Computed values

DFT (r2SCAN) predicts that LaPtGaSi (space group Cmcm) has an unscreened intraband plasma energy of 4.69 eV, a lowest of the three principal unscreened plasma energies of 2.57 eV, a lowest-energy plasmon of 15.14 eV, a plasmonic quality factor −ε1/ε2 at 633 nm of 0.10, an opaque-surface solar absorptance α_sol of 45 % and a luminous transmittance T_lum for a 10 nm thin film of 32 %.

DFT (r2SCAN) predicts that Sc3Pt4In4 (space group Immm) has an unscreened intraband plasma energy of 3.77 eV, a lowest of the three principal unscreened plasma energies of 2.75 eV, a lowest-energy plasmon of 11.64 eV, a plasmonic quality factor −ε1/ε2 at 633 nm of 0.38, an opaque-surface solar absorptance α_sol of 38 % and a luminous transmittance T_lum for a 10 nm thin film of 27 %.

DFT (r2SCAN) gives Co2IrPt (space group R-3m) an unscreened intraband plasma energy of 6.55 eV, a lowest of the three principal unscreened plasma energies of 4.61 eV, a plasmonic quality factor −ε1/ε2 at 633 nm of 0.45, an opaque-surface solar absorptance α_sol of 28 %, a luminous transmittance T_lum for a 10 nm thin film of 15 % and an energy width ΔE of the hyperbolic window of 0.00 eV.

DFT (r2SCAN) predicts that WRu3 (space group P-6m2) has an unscreened intraband plasma energy of 6.99 eV, a lowest of the three principal unscreened plasma energies of 6.46 eV, a lowest-energy plasmon of 10.90 eV, a plasmonic quality factor −ε1/ε2 at 633 nm of 0.16, an opaque-surface solar absorptance α_sol of 30 % and a luminous transmittance T_lum for a 10 nm thin film of 8 %.